First-principles data

HfZrO4 (Pc), C on O's site next to Y on Hf's site, polar orthorhombic phase, Hf and Zr in alternate (001) planes, charge +1, at a 3-fold site of O, C1 symmetry by HSE06 at r2SCAN's lattice => average distance between the defect C atom and 2 neighboring O atoms 1.482 Å
alpha-Al₂O₃ (R3̄c), Zn substitutional on Al neighboring a C substitutional on O, C1-symmetric defect with net charge +2 by PBEsol at r2SCAN's lattice => average distance between the defect C atom and 2 neighboring O atoms 1.427 Å